Q: What does RPBE give for Pt/Os(0001) under −2% strain at 250 °C and 10000 Pa?
A: The lowest exchange energy with the second layer is 1.21 eV, the barrier of O + H is 0.77 eV and the barrier of OH + H is 0.32 eV.

Q: What does PBEsol, harmonic give for ThNiN$_{2}$ (P4/mmm)?
A: The lowest optical phonon at Γ (negative if imaginary) by PBEsol is -71 cm⁻¹, the highest phonon at Γ without the LO shift by PBEsol is 592 cm⁻¹, the lowest phonon among the waves that double the cell (negative if imaginary) by PBEsol is -148 cm⁻¹, the most imaginary phonon (negative, or 0 if there is none) by PBEsol is -148 cm⁻¹ and the top of the phonon spectrum by PBEsol is 707 cm⁻¹.

Q: What does DFT (r2SCAN) give for AlLiF$_{4}$ (P2$_{1}$/c)?
A: The energy of formation is -3.66 eV per atom.

Task: estimate the DD-r2SCANH with spin-orbit coupling result for AlYO$_{3}$ (R-3c).
Answer: theoretical band gap 7.97 eV

Q: What does DFT (r2SCAN) give for SrAl2Si2 (I4/mmm)?
A: The net moment is 0.00 μB per atom.

Q: What does DFT (r2SCAN) give for Ba4Al2Hf2O11 (P63/mmc)?
A: The volume is 14.4 Å³ per atom.

Task: estimate the DFT (r2SCAN) result for Sn$_{2}$PdRuTa$_{2}$ (P-4m2).
Answer: volume 19.7 Å³ per atom

Task: estimate the DFT (r2SCAN) result for Ba(BrO$_{3}$)$_{2}$·H$_{2}$O (C2/c).
Answer: density 3.95 g/cm³, energy above competing phases 98 meV/atom and cohesive energy 3.26 eV/atom
Measurements on it find a density of 3.99 g/cm³ (291 K).

Q: What does DFT-PBEsol give for the germanium (111) surface at −1% applied strain with CH$_{3}$ grafted on two-thirds of the sites and CCH on the rest (remark: counted from the hydrogen-terminated face)?
A: The added surface stress is -0.0496 N/m.

Q: What does the study of doping limits (r2SCAN, against HSE06's band edges) give for HgMgO$_{2}$ (R-3m)?
A: The p-type doping limit above the valence-band top is -0.07 eV and the n-type doping limit below the conduction-band bottom is -0.50 eV.

Task: estimate the r2SCAN+rVV10 result for InLiGeO$_{4}$ (P4$_{1}$22).
Answer: density 5.71 g/cm³, energy above competing phases 41 meV/atom and cohesive energy 4.81 eV/atom

Task: estimate the VASP (PBEsol with hybrid band edges) result for beryllium-doped GaSe with a dopant concentration of 10^17.5 cm⁻³, grown at 900 °C and anion share 0.7.
Answer: log10 of the holes per cm³ 13.21, log10 of the solubility per cm³ 18.05 and supersaturation -0.222 eV

Task: estimate the DFT (r2SCAN) result for Ag$_{4}$Nd$_{3}$Si$_{4}$ (Immm).
Answer: density 7.21 g/cm³, energy above competing phases 18 meV/atom and states at Fermi level 0.23 per eV per atom

Q: What does our DFT code (PBEsol) give for Si: silicon with 3 O added and 1 Si removed, structure f0113b?
A: The energy from the start is -0.37 eV.

Task: estimate the DFT-PBE result for half-Heusler BiCuMg.
Answer: volume 22.2 Å³ per atom

Q: What does DFT (r2SCAN) give for TbRhSb (Pnma)?
A: The energy of formation is -1.13 eV per atom.